the splitting of surface-bound OH into adsorbed hydrogen and oxygen atoms on Ru(10-11) was studied in optB88-vdW//rev-vdW-DF2 (remark: not checked against measurements), where its reaction energy with each species adsorbed separately equals -0.55 eV.

Within ωB97M-V without VV10//ωB97X-D3(BJ), gaseous RuF3Cl (name: chlorotrifluororuthenium) (remark: a ground state's spin is unsure) is found to have a net dipole moment of 0.97 D.

Substitutional C on the P sublattice at an anti-phase boundary on (110) in GaP (F-43m) (after lateral translation from the ideal structure, q = -1, ΔE = E(defect at fault) − E(defect in bulk)) was studied in HSE06 on r2SCAN geometries (VASP) (remark: not checked against measurements; the reference site may not be converged), where its E_site at d = 1.0 Å from the fault center (neighbors: 1 P, 3 Ga) equals -0.065 eV and its segregation energy at a site with 4 gallium neighbours, 2.9 Å from the fault centre equals -0.082 eV.

F loss from MoF6* to form MoF5* and F* on the Si-terminated (112) facet of tetragonal-phase MoSi2 already carrying 16.9 Si adatoms per nm² (periodic surface cell of 1.24 square nanometres) was studied in optB88-vdW//rev-vdW-DF2 (remark: the same calculation in rev-vdW-DF2 missed its lab check on clean surfaces' barriers; the layer has a lower arrangement that the search missed; the surface itself rearranges; counts from the reactant's rearranged layer; only an estimate, as no saddle converged; the clean surface's value is doubtful; further bonds break past the saddle), where its change in transition-state energy from the clean surface, with both energies relative to the gas equals -0.10 eV.

Within PBEsol ΔSCF on r2SCAN+rVV10 geometries, a C atom (in CH3; bonded to 3 H, and to Al of the surface; one of 2 alike) of reacted AlMe3 (split into CH3Al (on O) and 2 × CH3 (on Al)) on bare α-Al2O3(0001) (coverage 0.73 per nm²) (remark: not checked against measurements; other products may be lower) is found to have a ΔEB(C 1s) relative to gaseous Me3Al (reference C bound to 3 H and Al) of -1.76 eV.

Within a mean-field microkinetic model on RPBE//rev-vdW-DF2 (worse than guessing on published processes), two-step thermal ALD of CoSi by exposure of Co/Si-terminated CoSi(100) to the (η⁵-C5H5)Co(CO)2 precursor and then the SiH4 co-reactant (doses: 10 Pa for 2 s then 100 Pa for 10 s, with 5 s purges) (remark: this model missed its lab check; growth from the precursor alone may be false; the model has no sink for the precursor's carbon, so any that stays limits growth; no growth of CoSi, with solid C favoured; that may be false, as this functional puts deposition too far uphill; not yet steady) is found to have a net GPC (Co, 100 °C) of 0.00 atoms/nm² and a net GPC (Si, 100 °C) of 0.0060 atoms/nm².

Within r2SCAN+rVV10//rev-vdW-DF2, OH adsorbed on Mo(110) precovered with 2.7 CH2CHCH2 per nm² (1.12 nm² cell) (remark: the same calculation in rev-vdW-DF2 missed its lab check on clean surfaces) is found to have a formation energy relative to H2O(g) and H2(g) of -1.36 eV and a coverage-induced change in adsorption energy from the clean surface (positive if weaker) of 0.20 eV.

Within RPBE//rev-vdW-DF2, NH2 adsorbed on Ir(111) precovered with 1.9 (EtCp) per nm² (1.61 nm² cell) (remark: the same calculation in rev-vdW-DF2 missed its lab check on clean surfaces) is found to have a formation energy relative to NH3(g) and H2(g) of 0.61 eV.

A native F interstitial in cubic CaF2 (charge -1, atom: Ca with 9 F at 2.34 to 2.59 Å, 2.6 Å from the defect) was studied in HSE06 ΔSCF on r2SCAN geometries (remark: such values missed their lab check, which had only other elements), where its Ca 2p XPS chemical shift relative to the defect-free host equals -0.43 eV.

Within DFT-PBEsol, S substituting for Co at the coincidence interface of Si-terminated CoSi2(111) with Ru(0001) (one solute atom per 0.86 nm², with Ru strained 2% and 2% to fit a 7:13 surface-cell match at 5.2° rotation) (remark: the same calculation in r2SCAN missed its lab check; an idealized interface, with no sites tried inside the Ru; the conductor would break within itself first) is found to have a solute-induced change in the work of separation per solute atom in the Rice-Wang model, solute on the CoSi2 side after fracture (negative = embrittling) of -1.75 eV.

the Zn(C2H5)F* fragmentation step giving ZnF* + C2H5* on an W(110) slab was studied in RPBE//rev-vdW-DF2 (remark: no saddle, as the path falls straight to the products; further bonds break past the saddle), where its peak energy of the proposed reaction pathway with respect to the gaseous reactant equals -0.83 eV.

The reaction O-H* + SiMe3(NMe2) → O-SiMe3* + HNMe2 (SiMe3(NMe2) = (dimethylamino)trimethylsilane) on a-HfO2 with a surface OH coverage of 6.7 per nm² (surface cell area 1.19 nm², p = 10 Pa) was studied in transition-state theory on HSE06-D3(BJ)//r2SCAN+rVV10 (remark: r2SCAN+rVV10 missed its lab check on sticking probabilities; one patch of a glass that a learned potential made), where its activation energy for reaction out of the adsorbed state from the Arrhenius equation at 250 °C equals 0.86 eV, its lg(k/s⁻¹) for the reaction starting from the adsorbed state, 250 °C equals 3.6, its log kb (base 10, backward reaction, s⁻¹) at 250 °C equals 2.4 and its decadic logarithm of the reaction probability per incident molecule at 250 °C equals -4.8.

Within HSE06 on r2SCAN geometries, an O atom (bonded to 4 In; 3.54 Å from the defect) at interstitial H (charge -1; as a hydroxyl; nearest metals In at 2.7 Å, In at 2.7 Å, In at 2.8 Å, In at 3.0 Å and In at 3.1 Å) in amorphous In2O3 (a-In2O3) (remark: such values missed their lab check; a learned potential made the glass; it may ionize in a larger cell; metals trap two of the electrons, and in HSE06 such forms are almost never as stable as charge +1) is found to have a nuclear quadrupole coupling constant C_Q of ¹⁷O of 2.38 MHz.

Within LAK on r2SCAN geometries, a Zn atom (bonded to 5 O at 1.95 to 2.14 Å) in non-crystalline Ga-Zn oxide of metal composition Ga:Zn = 5:1 (pristine structure from quench run 2) (remark: such values missed their lab check; a learned potential made the glass) is found to have a C_Q(⁶⁷Zn) of 27.9 MHz.

Within harmonic transition-state theory on r2SCAN+rVV10//rev-vdW-DF2, the reaction SiF3I* → SiF3* + I* on Si-terminated TaSi2(10-12) (remark: the same calculation in rev-vdW-DF2 missed its lab check on barriers) is found to have a log₁₀ of the forward rate constant kf (s⁻¹) at 200 °C of 9.4, a log₁₀ of the forward rate constant kf (s⁻¹) at 300 °C of 9.9, a log₁₀ of the forward rate constant kf (s⁻¹) at 400 °C of 10.3 and a log10 of the reaction probability per gas-surface collision at 300 °C of -3.4.

tetragonal (P42/nmc) ZrO2 with La on 6.25% of the cation sites and Nb on 6.25% of the cation sites (stress-free, one quasi-random Zr28La2Nb2O64 cell) was studied in DFT-HSE06 (remark: not checked against measurements), where its shortest edge length of the pseudo-cubic unit cell equals 5.106 Å, its pseudocubic lattice parameter bpc, with apc ≤ bpc ≤ cpc equals 5.121 Å and its max(apc, bpc, cpc) equals 5.238 Å.

TiO2:Zr (rutile, 1 Zr_Ti in 8 f.u.) (epitaxial (110) film, 0% in-plane biaxial strain, C2/m symmetry) was studied in r2SCAN+rVV10 (remark: not checked against measurements; for one orientation of the dopants), where its fraction of O character at the top of the valence band equals 0.98 and its Ti contribution to the conduction band minimum equals 0.95.

Within DFT-PBEsol, Rh_5 on graphene (lowest-energy geometry found, no chemical reaction with the support) (remark: the same calculation in r2SCAN+rVV10 missed its lab check) is found to have an energy per atom to break the cluster up completely into isolated adatoms on the surface of 1.54 eV, a binding energy of one atom to the rest of the adsorbed cluster, relative to an isolated adatom (positive if bound) of 2.27 eV, an E_f/atom, referenced to the bulk metal of 2.79 eV, an Eb = (E_slab + n E_atom − E_cluster/slab)/n of 3.88 eV and a splitting energy into 3-atom + 2-atom adsorbed clusters of 3.57 eV.

An interstitial H atom in monoclinic ZrO2 (P21/c) (charge -1, C1 symmetry, local vibrational mode: the highest of 3) was studied in HSE06 at r2SCAN's lattice, where its ν_harm equals 1435 1/cm.

A surface O atom (bonded to Ga and 2 In; 2.9 Å below the adsorbate-free surface's top heavy atom) beside reacted (3-dimethylaminopropyl)dimethylindium (split into C6H15InN (on O) and CH3 (on In)) on bare non-crystalline InGaZnO4 (surface coverage 0.86 nm⁻²) was studied in PBEsol ΔSCF on r2SCAN+rVV10 geometries (remark: its lab check passed, but had no case like this; one small patch, and a learned potential made the glass; other products may be lower), where its O 1s XPS binding energy referred to the vacuum level of the surface before adsorption and calibrated to a single measured peak equals 535.88 eV and its oxygen 1s core-electron binding energy shift (ΔCEBE) from the same level in the substrate equals -0.21 eV.

Within LAK on r2SCAN geometries, an O atom (bonded to 2 Ga and 1 Zn; 3.10 Å from the defect) at interstitial H (charge -1; as H on metal; nearest metals Zn at 1.7 Å, In at 2.0 Å, Zn at 2.4 Å, Ga at 3.2 Å and In at 3.2 Å) in amorphous phase of In-Ga-Zn-O with 4:2:3 cation stoichiometry (remark: such values missed their lab check; a learned potential made the glass; usually not the lowest form at this charge; the sign means little, as η is near 1) is found to have a nuclear quadrupole coupling constant C_Q of ¹⁷O of -4.60 MHz.

Within DFT-r2SCAN, an O atom (bonded to 3 Hf at 2.02 to 2.38 Å and 1 Ta at 2.20 Å; 2.1 Å into the monoclinic HfO2(001) from the electrode's outer plane) in a stack of TaC(001)/monoclinic HfO2(001)/TaC(001) (remark: one small model of the interface) is found to have a Bader charge on O in the ground state of -1.39 e and an increase in electron population on the core-hole atom from states within about 1 eV of the Fermi energy of -0.01.

aluminum-doped ZrO2 in the polar Pca2_1 phase, Al on 6.25% of cation sites with compensating V_O on 1.56% of O sites (0 GPa, Zr30Al2O63 quasirandom supercell, single configuration) was studied in HSE06 on r2SCAN+rVV10 geometries (remark: not checked against measurements), where its calculated Eg (counting any defect levels) equals 5.16 eV.

Within r2SCAN with semicore states, a Ga atom (bonded to 4 O at 1.82 to 1.91 Å) in amorphous phase of In-Ga-Zn-O with 5:1:3 cation stoichiometry (pristine structure from quench run 4) (remark: such values missed their lab check; a learned potential made the glass) is found to have a quadrupole interaction constant C_Q of the ⁷¹Ga nucleus of 16.0 MHz.